Relaxed structures from a DFT study of an O vacancy near the interface of SiO2 on the polar faces of Al0.25Ga0.75N

They can include metastable forms and reference structures, such as a clean host or a free molecule. Learned potentials proposed many of the starting structures, and made any amorphous part.

A periodic cell (Al40Ga118H12N150O145Si66), relaxed in HSE06:
531
Lattice="11.0371 11.4701 0 -11.9201 11.4701 0 0.8757 -0.6175 24.9292" pbc="T T T"
N -2.981 7.184 0.482
N 2.299 8.837 0.459
N -3.424 18.666 0.472
N 1.856 20.302 0.457
N -6.858 11.061 0.596
N 4.625 11.062 0.606
N -2.076 4.161 0.696
N 3.295 5.715 0.727
N 0.163 6.444 0.722
N -6.056 7.931 0.698
N 5.426 7.933 0.696
N -2.524 15.631 0.683
N -5.685 16.363 0.738
N 2.851 17.183 0.734
N -0.283 17.911 0.717
N -3.698 10.322 0.847
N 7.782 10.323 0.839
N 5.799 16.366 0.761
N -1.163 21.036 0.85
N -1.108 1.142 0.948
N 1.035 3.392 0.861
N -0.722 9.565 0.854
N -10.045 11.878 0.885
N 1.431 11.875 0.895
N -1.552 12.607 0.94
N -4.701 13.375 0.87
N 6.782 13.376 0.885
N 0.59 14.861 0.864
N -7.786 14.165 0.957
N 3.692 14.17 0.984
Ga -1.185 7.714 1.237
Ga -7.387 9.298 1.22
Ga 4.094 9.298 1.224
Ga -3.896 16.888 1.235
Ga -1.627 19.185 1.232
Ga -0.323 4.699 1.349
Ga -3.449 5.416 1.253
Ga 1.923 7.032 1.276
Ga -4.259 8.512 1.305
Ga 7.221 8.515 1.308
Al -10.426 10.059 1.293
Al 1.052 10.058 1.3
Ga -8.176 12.318 1.315
Ga 3.302 12.318 1.323
Ga -0.772 16.167 1.344
Ga 1.476 18.499 1.275
Ga -2.47 2.4 1.42
Ga 2.789 3.974 1.433
Al 5.02 6.173 1.377
Al -1.995 10.856 1.437
Al 9.485 10.857 1.435
Ga -5.131 11.555 1.352
Ga 6.353 11.555 1.361
Ga -2.914 13.868 1.407
Ga 2.341 15.445 1.443
Al 4.575 17.644 1.385
Al 0.593 1.655 1.472
Al 0.146 13.124 1.472
Ga -6.013 14.645 1.502
Ga 5.469 14.644 1.516
N -3.445 5.455 3.242
N -1.206 7.724 3.216
N -7.375 9.23 3.222
N 4.105 9.229 3.226
N 1.101 9.982 3.214
N -3.889 16.928 3.231
N -1.649 19.195 3.212
N 0.66 21.454 3.208
N 0.627 1.649 3.332
N -0.309 4.694 3.293
N 5.005 6.223 3.279
N 1.973 7.017 3.262
N -4.321 8.487 3.254
N 7.159 8.489 3.255
N -2.037 10.797 3.311
N 9.442 10.798 3.309
N -5.149 11.563 3.301
N 6.333 11.561 3.309
N -8.195 12.33 3.289
N 3.284 12.326 3.297
N 0.183 13.118 3.333
N -2.952 13.882 3.349
N -0.756 16.164 3.288
N 4.562 17.692 3.284
N 1.528 18.486 3.261
N 2.808 4.003 3.365
N 8.531 13.881 3.359
N -6.013 14.682 3.413
N 5.468 14.68 3.425
N 2.361 15.472 3.373
Ga -2.088 4.216 3.927
Al 3.263 5.754 3.913
Ga 0.166 6.486 3.876
Ga -2.968 7.227 3.891
Al -6.057 7.992 3.863
Al 5.423 7.992 3.866
Al 2.385 8.761 3.89
Ga -0.699 9.504 3.864
Ga -3.824 10.277 3.909
Ga 7.66 10.276 3.917
Ga -6.908 11.024 3.916
Ga 4.573 11.021 3.922
Ga -9.97 11.8 3.877
Ga 1.507 11.8 3.881
Ga -1.602 12.6 3.924
Ga 9.881 12.596 3.928
Ga -7.799 14.13 3.947
Ga 3.678 14.129 3.95
Ga 0.583 14.913 3.95
Ga -2.536 15.688 3.921
Al -5.601 16.452 3.918
Al 5.878 16.451 3.923
Al 2.818 17.224 3.914
Ga -0.281 17.956 3.874
Ga -3.409 18.696 3.891
Al 1.941 20.23 3.885
Ga -1.141 20.973 3.86
Ga 1.031 3.442 3.95
Ga -4.714 13.348 3.966
Ga 6.767 13.346 3.973
N 3.232 5.764 5.816
N -2.96 7.251 5.842
N -6.066 8.03 5.774
N 5.414 8.03 5.779
N 2.403 8.744 5.817
N -0.706 9.518 5.813
N -9.983 11.814 5.822
N 1.493 11.813 5.828
N 5.882 16.448 5.817
N -5.597 16.45 5.815
N 2.789 17.231 5.815
N -0.259 17.927 5.848
N -3.399 18.721 5.844
N 1.961 20.212 5.81
N -1.147 20.986 5.808
N 0.996 3.45 5.88
N -2.038 4.22 5.872
N 0.188 6.458 5.85
N -3.863 10.313 5.865
N 7.622 10.311 5.872
N -6.885 11.013 5.88
N 4.597 11.009 5.886
N -1.607 12.591 5.857
N 9.877 12.586 5.862
N -4.733 13.316 5.9
N 6.748 13.313 5.906
N -7.808 14.126 5.886
N 3.67 14.124 5.887
N 0.549 14.921 5.878
N -2.484 15.692 5.868
Al -0.295 4.703 6.45
Al 1.929 6.989 6.427
Ga -1.18 7.743 6.446
Al -7.338 9.258 6.444
Ga -2.057 10.79 6.43
Ga 9.43 10.785 6.443
Al -0.742 16.174 6.449
Al 1.483 18.456 6.419
Ga 0.612 21.506 6.448
Ga 0.616 1.627 6.465
Ga 2.781 3.967 6.457
Ga -3.402 5.468 6.511
Ga 5.011 6.253 6.504
Ga -4.308 8.512 6.488
Ga 7.174 8.51 6.495
Al 4.143 9.256 6.454
Ga 1.055 10.035 6.455
Al -5.16 11.563 6.475
Al 6.324 11.559 6.481
Ga -8.223 12.317 6.474
Ga 3.258 12.315 6.472
Ga 0.168 13.1 6.462
Ga -2.944 13.876 6.45
Ga 8.54 13.871 6.452
Ga -6.026 14.665 6.486
Ga 5.453 14.661 6.485
Ga 2.336 15.433 6.453
Ga -3.845 16.94 6.515
Ga 4.568 17.723 6.497
Ga -1.62 19.218 6.455
N -0.294 4.676 8.332
N 1.932 6.974 8.335
N -0.743 16.145 8.332
N 1.486 18.435 8.322
N 0.649 1.585 8.408
N 2.812 3.931 8.392
N -1.211 7.766 8.389
N -7.302 9.235 8.357
N 4.177 9.231 8.37
N -10.414 10.098 8.414
N 1.06 10.098 8.433
N -2.058 10.78 8.363
N 9.438 10.772 8.377
N -5.167 11.585 8.37
N 6.318 11.579 8.374
N -8.25 12.363 8.429
N 3.231 12.36 8.424
N 0.199 13.059 8.404
N -2.949 13.863 8.368
N 8.536 13.859 8.369
N -6.057 14.705 8.441
N 5.422 14.7 8.439
N 2.366 15.393 8.388
N -1.646 19.244 8.401
N -3.447 5.445 8.46
N 5.059 6.251 8.499
N -4.349 8.485 8.452
N 7.133 8.483 8.459
N -3.89 16.919 8.468
N 4.618 17.719 8.49
Ga 0.118 6.471 8.933
Ga 2.389 8.767 8.93
Al 3.673 14.15 8.935
Al -7.804 14.154 8.938
Ga -0.326 17.938 8.934
Ga 1.939 20.235 8.905
Ga 1.033 3.398 9.025
Ga -2.063 4.17 9.005
Ga 3.277 5.694 9.043
Ga -0.738 9.537 9.027
Ga -3.834 10.288 8.987
Ga 7.658 10.284 8.994
Ga -6.922 11.045 9.015
Ga 4.562 11.043 9.022
Al -9.967 11.845 9.032
Al 1.513 11.862 9.016
Ga -1.619 12.58 8.959
Ga 9.868 12.576 8.963
Ga -4.717 13.385 9.016
Ga 6.766 13.38 9.013
Ga 0.584 14.871 9.027
Ga -2.509 15.642 9.013
Ga 2.834 17.157 9.023
Ga -2.973 7.238 9.092
Al -6.06 8.01 9.142
Al -5.604 16.428 9.141
Al 5.877 16.422 9.128
Ga -3.407 18.712 9.104
Ga -1.147 21.011 9.065
Al 5.426 8.009 9.16
N -7.834 14.199 10.776
N 3.64 14.192 10.773
N 1.917 20.162 10.843
N -2.042 4.109 10.913
N 0.153 6.501 10.854
N 2.351 8.718 10.897
N -3.803 10.294 10.902
N 7.697 10.291 10.908
N -1.629 12.593 10.861
N 9.862 12.591 10.864
N -2.49 15.58 10.923
N -0.284 17.962 10.857
N 0.995 3.32 10.966
N 3.201 5.741 11.03
N -2.954 7.238 11.032
N -0.71 9.578 11.017
N -6.954 11.024 11.001
N 4.535 11.023 10.995
N -9.933 11.861 10.983
N 1.54 11.877 10.972
N -4.669 13.385 10.965
N 6.816 13.383 10.962
N 0.544 14.789 10.973
N 2.762 17.194 11.006
N -3.38 18.709 11.045
N -6.139 8.077 11.133
N 5.354 8.073 11.146
N -5.611 16.404 11.106
N 5.874 16.397 11.088
N -1.097 21.052 11.061
Al 1.869 6.969 11.199
Al 1.436 18.426 11.165
Ga 1.092 10.073 11.371
Al 0.55 1.553 11.535
Ga -0.28 4.679 11.505
Ga -10.31 10.053 11.531
Ga -2.075 10.845 11.523
Ga 9.432 10.837 11.532
Ga -5.138 11.586 11.512
Ga 6.351 11.58 11.506
Ga -8.125 12.469 11.476
Ga 3.37 12.461 11.491
Al 0.095 13.025 11.541
Al -2.904 13.845 11.541
Al 8.583 13.844 11.532
Ga -0.729 16.152 11.52
Ga 2.747 3.898 11.647
Ga 5.379 14.546 11.566
Ga -6.1 14.553 11.579
Ga 2.304 15.362 11.639
Ga -3.318 5.402 11.654
Ga -1.163 7.738 11.72
Ga -4.267 8.541 11.667
Ga 7.227 8.542 11.68
Al -7.537 9.336 11.652
Al 3.976 9.34 11.712
Ga -3.762 16.876 11.669
Ga -1.585 19.211 11.734
Ga 4.976 6.222 11.831
Ga 4.532 17.682 11.787
O 4.641 13.431 13.014
O -6.824 13.46 13.032
O -8.749 9.718 13.107
O 0.251 0.994 13.16
H 2.806 3.767 13.168
O -0.079 5.15 13.239
H -0.941 7.878 13.233
O 3.041 9.648 13.229
O -0.212 12.428 13.151
O -2.61 13.607 13.231
O 8.872 13.622 13.225
H 2.353 15.252 13.163
O -4.993 11.375 13.278
O 6.478 11.356 13.272
O -0.564 16.631 13.255
H -1.371 19.329 13.252
O -2.763 5.237 13.363
O -3.935 8.909 13.43
O 7.566 8.916 13.445
O -3.247 16.69 13.387
O 9.105 11.059 13.646
O 4.55 17.488 13.61
O 4.984 6.055 13.664
O -2.399 11.044 13.695
Si -1.623 12.555 13.934
Si 9.864 12.573 13.919
Si -3.977 10.397 14.021
Si 7.535 10.415 14.007
Si -1.376 5.232 14.176
Si -1.858 16.699 14.198
Si 4.779 13.701 14.629
O 2.823 19.115 14.603
Si -8.454 9.229 14.676
Si -6.708 13.701 14.651
Si 3.167 9.214 14.808
O -5.551 14.85 14.833
O 5.937 14.865 14.752
O 3.299 7.622 14.856
Si 3.709 17.794 14.949
Si 4.162 6.273 15.039
O -7.065 9.97 14.962
O -8.198 14.092 15.145
O 3.299 14.128 15.123
O -1.275 4.004 15.217
O 3.018 5.13 15.222
O -1.379 6.551 15.15
O -1.73 15.471 15.237
O 2.593 16.647 15.247
O -1.88 18.014 15.18
O 4.529 9.902 15.278
O -0.869 1.444 15.465
O -4.538 10.451 15.547
O -6.299 12.433 15.548
O 5.196 12.449 15.542
O -1.288 12.919 15.468
O 7.07 10.544 15.553
O 1.164 3.168 15.713
O 0.733 14.673 15.685
Si 2.701 3.668 15.827
O -9.59 9.485 15.797
O 1.914 9.551 15.796
Si 2.273 15.164 15.815
O -3.724 5.594 15.859
Si -6.084 10.873 15.87
O -4.189 17.01 15.936
Si -0.409 2.922 16.007
Si 5.539 10.934 15.976
Si -0.834 14.4 16.011
Si 6.684 15.549 16.027
Si -4.786 15.486 16.122
O -6.419 6.578 16.307
Si -2.523 6.662 16.266
Si -3 18.095 16.324
O 5.044 6.406 16.435
O -2.819 8.256 16.523
O 8.607 8.212 16.618
O -0.543 9.65 16.636
O -1.006 21.002 16.577
O 7.708 14.498 16.693
O -3.726 14.451 16.76
Si 0.994 9.379 17.13
O 5.5 15.742 17.117
Si 0.514 20.754 17.123
O -5.938 15.611 17.255
O 3.018 3.728 17.386
Si 9.505 9.337 17.38
Si -1.987 9.387 17.35
O -6.545 10.552 17.376
O 2.579 15.177 17.379
O 5.298 10.732 17.541
O -0.87 3.011 17.57
O -2.888 10.71 17.649
O -1.26 14.478 17.584
Si 5.164 17.235 17.636
O -2.005 6.154 17.713
O 8.663 10.691 17.7
Si 5.596 5.62 17.775
O -2.451 17.589 17.759
O 1.099 7.925 17.895
O 0.675 19.298 17.872
Si -2.433 2.962 18.047
Si -2.809 14.405 18.105
O -10.122 10.428 18.218
O 1.466 10.518 18.2
O -4.548 6.28 18.468
O 6.923 6.183 18.575
Si 2.745 16.015 18.726
O 3.958 17.091 18.686
Si 3.088 4.502 18.778
O -1.554 8.919 18.843
O 8.332 13.06 18.823
O 4.413 5.441 18.857
O 1.831 5.512 18.928
Si -3.039 5.776 18.9
Si -6.565 10.983 18.934
O -3.036 13.026 18.891
O -1.881 20.397 18.859
O -2.902 4.163 19.045
Si -3.46 11.481 18.982
O 1.412 16.902 18.96
Si -3.459 17.211 18.969
Si 5.2 10.978 19.127
Si 8.219 11.481 19.065
O -7.528 12.28 19.135
O -3.268 15.6 19.119
Si 1.41 7.041 19.246
O -5.038 11.388 19.227
Si 0.983 18.435 19.241
O 4.343 12.349 19.326
O 6.739 11.135 19.583
Si 1.307 11.069 19.722
O 3.146 3.272 19.814
O -7.057 9.694 19.807
O 4.534 9.669 19.841
Si -10.405 10.865 19.781
O 3.091 14.858 19.784
O 1.817 12.592 19.893
O 1.959 0.952 20.028
O 2.66 7.761 19.98
O 2.231 19.157 19.973
Si 10.388 9.899 20.14
Si -8.499 13.176 20.099
Si 3.274 13.293 20.118
O -2.544 6.505 20.25
Si -1.47 9.854 20.173
O -0.235 10.891 20.156
O 9.244 11.038 20.247
O -0.295 18.284 20.246
O 0.132 6.876 20.256
O -2.785 10.769 20.274
O -2.966 18.015 20.28
Si -8.223 9.004 20.703
Si 3.307 9.052 20.708
O -9.44 10.06 20.802
O 2.174 10.201 20.767
Si -1.264 7.129 21.03
Si -1.662 18.627 21.036
O -1.373 8.723 21.306
O -1.647 20.234 21.295
O -7.7 13.277 21.504
O 3.854 13.398 21.617
O -6.157 11.204 22.098
O 5.323 11.237 22.133
O -7.845 8.599 22.236
O 3.636 8.619 22.244
O -1.385 6.468 22.54
O -1.802 17.964 22.547
Si -6.72 12.616 22.583
Si 4.798 12.648 22.661
O 5.356 4.215 23.218
O -5.336 8.64 23.184
O 6.15 8.647 23.183
O 4.919 15.668 23.244
O -0.001 4.299 23.3
O 1.546 7.323 23.276
O -5.524 13.418 23.332
O -0.452 15.764 23.288
O 1.104 18.783 23.273
O -1.262 1.935 23.387
O -2.695 4.113 23.4
O 2.763 4.719 23.352
O -4.075 6.265 23.403
O 7.418 6.281 23.397
O -1.7 13.39 23.384
O 6.003 13.417 23.424
O -3.149 15.553 23.376
O 2.32 16.176 23.36
O 1.555 0.869 23.52
O 8.753 8.364 23.521
Ga -5.461 10.381 23.532
Ga 6.024 10.382 23.549
O 1.121 12.345 23.528
O 4.69 6.62 23.563
O -2.739 8.34 23.558
Si 2.704 8.377 23.563
O -1.14 10.355 23.642
O 10.345 10.373 23.646
O -3.717 10.911 23.582
O 7.765 10.924 23.577
O 4.244 18.078 23.564
Si 2.262 19.837 23.56
Ga 1.2 5.579 23.695
Si -2.516 6.755 23.665
O -9.443 9.86 23.678
O 2.036 9.869 23.678
Ga -4.909 15.177 23.71
Ga 6.582 15.2 23.746
Ga 0.753 17.038 23.69
Si -2.948 18.252 23.655
Si -1.266 3.475 23.809
Si 6.162 7.242 23.849
O -7.789 12.115 23.769
O 3.701 12.125 23.811
Si -1.714 14.934 23.794
Ga -0.192 0.614 23.905
Si 4.213 5.087 23.854
Si -5.325 7.237 23.853
Ga -0.628 12.065 23.889
Si 3.769 16.546 23.862
Si -2.613 9.86 24.008
Si 8.871 9.875 23.999
Si -9.2 11.406 24.059
Si 2.284 11.412 24.07
H 1.939 2.753 24.768
H 0.104 9.044 24.763
H -3.858 12.723 24.775
H 7.615 12.732 24.791
H 1.498 14.221 24.77
H -0.337 20.516 24.76
H -6.82 13.581 24.872
H 4.665 13.596 24.903
